- InAlTe2 [I4/mcm]: DFT-HSE06 calculated band gap 0.3 eV